DFT results

With MACE-MPA-0 (machine-learned potential), we obtain for tetragonal scandium gallium aluminum nitride (ScGaAl$_{2}$N$_{4}$) (space group P$\bar{4}$2m) (ε$_{biax}$ = +1.2% in the (001) plane) a softest optical mode frequency at q = 0 (negative if unstable) of 191.3 1/cm.
Calculations on WC-type MoC (at a pressure of 5 GPa) with DFT (PBE) yield a softest optical mode frequency at q = 0 (negative if unstable) of 539.8 1/cm.